Simulation summary

With r2SCAN, with a whole hole, we obtain for rhombohedral Ga3O3N (space group R-3m, rhombohedral) (element: N, hole: whole) a N K-edge E_0 (first inflection, FCH) of 399.4 eV, a position of the first N K-edge XANES peak (full core hole) of 401.5 eV, an absorption cross-section at the first N K-edge peak with a full core hole of 1.801 Mb and a position of the nitrogen K-edge absorption maximum in the full core-hole (FCH) approximation of 401.5 eV.